Calculations on tetragonal Na2CuAsS4 [I-4, tetragonal] with r²SCAN yield a ⟨q_Bader⟩(Na) of 0.87 e, a ⟨q_Bader⟩(Cu) of 0.56 e, a ⟨q_Bader⟩(As) of 1.13 e and a ⟨q_Bader⟩(S) of -0.86 e.
Calculations on trigonal potassium copper zirconium chloride (KCuZrCl6) [P-31c, trigonal] with r2SCAN+rVV10 yield a ⟨q_Bader⟩(K) of 0.87 e, a ⟨q_Bader⟩(Cu) of 0.73 e, a ⟨q_Bader⟩(Zr) of 2.45 e and a ⟨q_Bader⟩(Cl) of -0.68 e.
With r²SCAN, we obtain for tetragonal ordered Ba0.5Sr0.5ZrO3 [P4/mmm, tetragonal] a ⟨q_Bader⟩(Ba) of 1.57 e, a ⟨q_Bader⟩(Sr) of 1.65 e, a ⟨q_Bader⟩(Zr) of 2.65 e and a ⟨q_Bader⟩(O) of -1.42 e.
Calculations on monoclinic tricesium hexafluoroscandate [P21/c, monoclinic] with r²SCAN yield a ⟨q_Bader⟩(Cs) of 0.92 e, a ⟨q_Bader⟩(Sc) of 2.23 e and a ⟨q_Bader⟩(F) of -0.83 e.
Calculations on monoclinic rhodium tin phosphide (Rh2SnP) [P21/c, monoclinic] with r²SCAN yield a ⟨q_Bader⟩(Rh) of -0.32 e, a ⟨q_Bader⟩(Sn) of 0.68 e and a ⟨q_Bader⟩(P) of -0.05 e.
Calculations on monoclinic barium calcium manganese chloride (BaCa2MnCl8) [P2/m, monoclinic] with r2SCAN+U+rVV10 yield a ⟨q_Bader⟩(Ba) of 1.62 e, a ⟨q_Bader⟩(Ca) of 1.61 e, a ⟨q_Bader⟩(Mn) of 1.48 e and a ⟨q_Bader⟩(Cl) of -0.79 e.
Calculations on cubic Mn2FeCo intermetallic [F-43m, cubic] with r²SCAN yield a ⟨q_Bader⟩(Mn) of 0.26 e, a ⟨q_Bader⟩(Fe) of -0.05 e and a ⟨q_Bader⟩(Co) of -0.47 e.
Calculations on Mn7FeO10Cl3 [Fm-3m] with r2SCAN+U yield a ⟨q_Bader⟩(Mn) of 1.75 e, a ⟨q_Bader⟩(Fe) of 2.01 e, a ⟨q_Bader⟩(O) of -1.20 e and a ⟨q_Bader⟩(Cl) of -0.75 e.
Calculations on hexagonal scandium nickel antimonide (ScNi2Sb) [P63/mmc, hexagonal] with r²SCAN yield a ⟨q_Bader⟩(Sc) of 1.59 e, a ⟨q_Bader⟩(Ni) of -0.64 e and a ⟨q_Bader⟩(Sb) of -0.30 e.
Calculations on tetragonal CmSF [P4/nmm, tetragonal] with r²SCAN yield an average Bader charge of Cm of 2.05 e, a ⟨q_Bader⟩(S) of -1.23 e and a ⟨q_Bader⟩(F) of -0.82 e.
Calculations on Na2LiGdI6 [C2] with r2SCAN+rVV10 yield a ⟨q_Bader⟩(Na) of 0.86 e, a ⟨q_Bader⟩(Li) of 0.91 e, a ⟨q_Bader⟩(Gd) of 1.89 e and a ⟨q_Bader⟩(I) of -0.76 e.
With r2SCAN+rVV10, we obtain for hexagonal Ba3Sr3Sb4As2 [P-62m, hexagonal] a ⟨q_Bader⟩(Ba) of 1.29 e, a ⟨q_Bader⟩(Sr) of 1.42 e, a ⟨q_Bader⟩(Sb) of -1.34 e and a ⟨q_Bader⟩(As) of -1.38 e.
Calculations on triclinic C7H5Cl2FN2O3 [P-1, triclinic] with r2SCAN+rVV10 yield a ⟨q_Bader⟩(C) of 0.79 e, a ⟨q_Bader⟩(H) of 0.37 e, a ⟨q_Bader⟩(O) of -1.21 e, a ⟨q_Bader⟩(N) of -1.30 e, a ⟨q_Bader⟩(Cl) of -0.21 e and a ⟨q_Bader⟩(F) of -0.69 e.
With r2SCAN+rVV10, we obtain for monoclinic AgTeCl [C2/m, monoclinic] a ⟨q_Bader⟩(Ag) of 0.42 e, a ⟨q_Bader⟩(Te) of 0.18 e and a ⟨q_Bader⟩(Cl) of -0.59 e.
Calculations on monoclinic calcium yttrium rhodium oxide (CaY2RhO6) [P21/c, monoclinic] with r²SCAN yield a ⟨q_Bader⟩(Ca) of 1.53 e, a ⟨q_Bader⟩(Y) of 2.23 e, a ⟨q_Bader⟩(Rh) of 1.62 e and a ⟨q_Bader⟩(O) of -1.27 e.
With r²SCAN, we obtain for tetragonal LaNiAsN [P4/nmm, tetragonal] a ⟨q_Bader⟩(La) of 1.77 e, a ⟨q_Bader⟩(Ni) of -0.04 e, a ⟨q_Bader⟩(As) of -0.08 e and a ⟨q_Bader⟩(N) of -1.65 e.